First-principles data

MgZnSe2 (P-4m2), interstitial K, an ordered alloy by r2SCAN+rVV10 with HSE06 band edges (remark: the carriers may be the host's own; a lower state may be missing; such peaks were too low in GaN) → luminescence band maximum for radiative capture of a hole by the defect with charge 0 1.92 eV
unsupported (001) nanosheet comprising 6 cationic layers of antipolar Pbca-Hf₀.₅Zr₀.₅O₂, indexed on a 10.0 × 5.2 × 5.1 Å cell, Hf and Zr in alternate planes, with 5 H2O taken up on each face per 53 Å² cell by LDA on r2SCAN+rVV10 geometries (remark: the same calculation in r2SCAN+rVV10 missed its lab check; the bare film is only metastable) → E_ads per H₂O on the clean slab (negative if exothermic) -1.916 eV
ZrSiO₄ (amorphous), reaction Zr-O + NH3 → Zr-NH2 + H-O of one molecule with one Zr-O bond, at one 1.98 Å bond picked for a low transition state, with the attacked Zr bonded to 6 O, and the leaving O to 2 Zr at an angle of 103° to the bond by r2SCAN+rVV10 (remark: not checked against measurements; a learned potential made the glass; other bonds change too; the search is unsure in glasses with a metal) → pre-reaction complex (PRC) formation energy from the free gas molecule and the empty glass host -1.24 eV
gaseous Ge(OH)(acac), name: (acetylacetonato)(hydroxo)germanium by binary-encounter-Bethe (BEB) theory on G0W0 levels//ωB97X-D3(BJ) (remark: not checked against measurements) → Maxwellian EII rate coefficient at kT_e = 2 eV 5.8e-16 m³/s, Maxwellian EII rate coefficient at kT_e = 3 eV 4.3e-15 m³/s, Maxwellian EII rate coefficient at kT_e = 5 eV 2.7e-14 m³/s, Maxwellian EII rate coefficient at kT_e = 10 eV 1.4e-13 m³/s
bare ZrN(100), ordered monolayer of the phosphonic acid C18H39O3P (R-PO(OH)2 → RPO3H* + ½ H2, R = octadecyl), 3.18 molecules per nm², 1 per cell by optB88-vdW on rev-vdW-DF2 geometries (remark: not checked against measurements) → average reaction energy per adsorbate (uncoated surface and gas as reference, negative = favourable) -6.05 eV
amorphous Ga-Zn-O with Ga:Zn = 1:5, Zn atom (with a share of the trapped electrons; neighbours O at 1.99, 2.00 and 2.17 Å; nearest metal Ga at 2.44 Å; 1.78 Å from the defect) at an O vacancy holding one H (charge -1; as H on metal; the missing O was bonded to 1 Ga and 3 Zn; nearest metals Ga at 1.6 Å, Zn at 1.8 Å, Zn at 2.1 Å, Zn at 2.7 Å and Ga at 3.2 Å) by LAK on r2SCAN geometries (remark: such values missed their lab check; a learned potential made the glass; metals trap two of the electrons, and in HSE06 such forms are almost never as stable as charge +1; the sign means little, as η is near 1) → ⁶⁷Zn C_Q 25.7 MHz, asymmetry parameter of the nuclear quadrupole interaction 0.93
amorphous InGaZnO_x (In/Ga/Zn molar ratio 1/4/1), In atom (bonded to 5 O; to 4 O without the defect; 3.85 Å from the defect) at interstitial H (charge -1; as a hydroxyl; nearest metals Ga at 2.4 Å, Ga at 2.5 Å, In at 2.5 Å, Ga at 3.3 Å and Ga at 3.5 Å) by r²SCAN (remark: not checked against measurements; a learned potential made the glass; the structure isn't a minimum in HSE06; metals trap two of the electrons, and in HSE06 such forms are almost never as stable as charge +1; includes a lasting rearrangement of the glass; without the cell's charged background, about 0.2 eV higher per unit of positive charge; with the core hole its sign may differ) → initial-state indium 1s core-electron binding energy minus its mean value in the film without defects 0.24 eV, initial-state contribution to the In 1s binding energy shift, referenced to the same atom with no defect present 0.04 eV
HCOOH* → CHOH* + O* on Ru(0001) precovered with 2.9 CH₂CHCH₂/nm², 1.02 nm² cell by rev-vdW-DF2 (remark: this method missed its lab check on clean surfaces' barriers; any barrier to entering the layer is left out) → E_a,app (from the gas-phase reactant) -0.15 eV
substitutional hafnium (Hf_Ga) near the interface in an amorphous HfO₂-on-InGaZnO₄ stack, both layers amorphous, 6.1 Å into the amorphous InGaZnO4 from interface 1, at a site bonded to 4 O by HISS (remark: one site in one model; shallow levels aren't counted) → only stable charge state within the gap of amorphous InGaZnO₄ 1 e
pristine Mo(110) slab, band of the symmetric stretch of H bonded to B and Mo (mixed with the antisymmetric Mo-B stretch of B bonded to four Mo; antisymmetric stretch of H bonded to B and Mo; the 3rd highest in wavenumber of 3 such; one mode per cell) at the reacting site after the step BH3 → BH2* + H*, 1.1 nm² cell by r2SCAN+rVV10 (remark: such values missed their lab check in r2SCAN+rVV10; the product may have lower forms) → harmonic frequency 671 cm^-1, ν̃_harm with H replaced by ²H 552 cm^-1
amorphous InGaZnO_x (In/Ga/Zn molar ratio 10/1/1), In atom (bonded to 5 O; to 6 O without the defect; 2.57 Å from the defect) at an O vacancy (charge 0; the missing O was bonded to 4 In; nearest metals In at 1.5 Å, In at 1.9 Å, In at 2.4 Å, In at 2.6 Å and In at 3.7 Å) by r²SCAN (remark: such values missed their lab check, which had only other elements; a learned potential made the glass; includes a lasting rearrangement of the glass) → ¹¹⁵In NQCC (C_Q) -300 MHz, asymmetry parameter of the nuclear quadrupole interaction 0.63
amorphous InGaZnO_x (In/Ga/Zn molar ratio 1/3/2), O atom (neighbours Ga at 1.78 Å (which has 4 O), Ga at 1.83 Å (4 O), Zn at 2.05 Å (4 O); 2.4 Å from the defect) at interstitial H (charge -1; as H on metal; nearest metals Zn at 1.7 Å, Zn at 1.7 Å, Ga at 2.6 Å, Ga at 3.0 Å and Zn at 3.6 Å) by HSE06 on r2SCAN geometries (remark: such values missed their lab check; a learned potential made the glass; usually not the lowest form at this charge) → ¹⁷O quadrupole coupling constant (C_Q) 4.96 MHz, asymmetry parameter of the nuclear quadrupole interaction 0.84
alpha-Al₂O₃ (R-3c), Ni in an interstitial position, charge +2, spin 1, about S6 symmetry, nucleus: Ni with 6 O at 1.97 Å and 2 Al at 2.24 Å, part of the defect and with the most spin by PBEsol on HSE06 geometries (remark: transition-metal guests' couplings missed their lab check; the orbital term is left out, and may be large) → ⁶¹Ni anisotropic hyperfine coupling (A_∥ − A_iso)/2 4.97 MHz
pristine Co(0001) slab, band of the S-C stretch of CH2 bonded to C and S (one mode per cell) at the reacting site after the step EtSH → SEt* + H* (EtSH dissociates at a bond to H), 0.8 nm² cell by PBEsol (remark: not checked against measurements; the product may have lower forms) → out-of-plane IR intensity per cell 0.6 km/mol
product complex of the gas-phase silylation MoHCp(CO)3 + SiH4 → MoH(SiH3)(CO)3 + CpH, singlet by PBE0-D3(BJ)//ωB97X-D3(BJ) (remark: not checked against measurements) → enthalpy relative to the separated reactants at 298 K 53.5 kJ/mol
HfAu3 (Pmmn), averaged over orientations, single crystal with fully diffuse surfaces, with the a axis shorter than b by PBEsol + a Boltzmann size-effect model (remark: not checked against measurements; its bulk resistivity comes from a calculation that missed its lab check) → ρ_film (5 nm, 295 K) 38.4 μΩ·cm, ρ_film (10 nm, 295 K) 30.2 μΩ·cm, ρ_film (20 nm, 295 K) 25.9 μΩ·cm, ρ_film (50 nm, 295 K) 23.4 μΩ·cm